{"compound": "LiLu2NbO6", "space_group": "P2_1/c", "method": "PBEsol", "E_form [eV per atom]": -3.10}
{"compound": "CaAgAuGeS4", "space_group": "C2", "method": "HSE06", "remark": "doubtful: it includes the strain energy of another functional's geometry", "E_form [eV per atom]": -0.73}